Computed values

## Mn(NH2)2 (space group P42/nmc)
r²SCAN+rVV10 results
net magnetic moment μ: 0.0 μB per atom

## SrTiC (space group P4/nmm)
DFT (r2SCAN) results
remark: the magnetic order is undecided
net magnetic moment μ: 0.1 μB per atom